DFT results

ωB97M-V//ωB97X-D3(BJ) predicts that gaseous FeH(CO)2 (name: dicarbonylhydridoiron) (remark: not checked against measurements; a ground state's spin is unsure) has a vertical IE of 7.89 eV.